First-principles data

ordered La2BiAs0.5P0.5 (space group P2/m, No. 10) | r2SCAN+rVV10 | Im ε_inter at ħω = 0.5 eV: 8.6 | Im ε_inter at ħω = 0.75 eV: 12 | Im ε_inter at ħω = 1 eV: 12 | Im ε_inter at ħω = 1.25 eV: 11 | Im ε_inter at ħω = 1.5 eV: 11 | Im ε_inter at ħω = 2 eV: 7.1
BFe3Pa (space group Pm-3m, No. 221) | DFT-r2SCAN | Im ε_inter at ħω = 0.5 eV: 3.7 | Im ε_inter at ħω = 0.75 eV: 10 | Im ε_inter at ħω = 1 eV: 27 | Im ε_inter at ħω = 1.25 eV: 32 | Im ε_inter at ħω = 1.5 eV: 27 | Im ε_inter at ħω = 2 eV: 24